Simulation summary

Formula & Space group & System & Theory & Frequency of the lowest Γ-point optical mode (negative values denote imaginary frequencies) [cm⁻¹] \\
\hline
aluminum monoselenide (AlSe) & I4/mcm, tetragonal & - & PET-OMAD-S (machine-learned potential) & -135.1 \\
rock-salt titanium mononitride & Fm$\bar{3}$m, cubic & ε$_{biax}$ = +1.5% in the (110) plane & PET-OMat-S (machine-learned potential) & 450.0 \\
bismuth oxyselenide (Bi$_2$O$_2$Se) & I4/mmm, tetragonal & uniaxial strain ∥ [001]: +0.75% & PET-OMat-S (machine-learned potential) & 16.53 \\
SnGeTe$_2$ & R$\bar{3}$m, rhombohedral & ε$_{biax}$ = +1.2% in the (0001) plane & LDA & -54.64 \\